Simulation summary

Crystal  Symmetry  System  Method  Remark  Electronic density of states near the Fermi level (within about 0.4 eV) [states/eV per atom]
AlZr2N MAX phase  -  Ge_{Al} defect, 25% Ge doping  PBE  -  0.397
ReVMo2S8  Pmm2  Vac_{Mo} (q = 0) defect (site 2 of 2), 24-atom simulation cell  LDA  doubtful  0.441
SnZrS2Se2  P2/m  P_{Se} defect, 12.5% P doping  PBE+D3(BJ)  -  0.240
ZrHfC2  Pmmn  V_{Hf} (q = 0) defect, 32-atom simulation cell  LAK  -  0.229
Ti5NbN6  P-3m1  -  r²SCAN  -  0.421
TiHfTe4  P-3m1  H_{i} (q = 0) defect, 24-atom simulation cell  LDA  -  0.434
WSiC2  P63mc  H_{i} (q = 0) defect, 32-atom simulation cell  LDA  -  0.392
NiAs-type CuSn  P63/mmc  -  PBEsol  -  0.299